First-principles data

orthorhombic zinc monoantimonide (100)/orthorhombic antimony trisulfide (101) heterojunction by r²SCAN+rVV10 with HSE06 band edges (remark: this method missed its lab check) -> barrier height for electrons going from the substrate to the film 0.49 eV